First-principles data

- F diffusion along the Σ17 (530)[001] symmetric tilt grain boundary in bcc Mo: DFT-PBEsol (remark: the same calculation in r2SCAN missed its lab check) segregation energy from the Mo lattice interior, most stable bulk site as reference (negative = stable segregation) -2.21 eV